Computed values

We ran r2SCAN on Co on Hf's site in monoclinic HfO2 (space group P21/c) (net spin 4 μB at charge -1 and 3 μB at charge -2) (remark: the host also self-traps holes; such energies were too low in their lab check) and found that its classical (Franck-Condon) emission energy for radiative hole capture at charge -2 is 0.99 eV and its vertical valence-band-to-defect transition energy, initial charge -1 is 2.65 eV.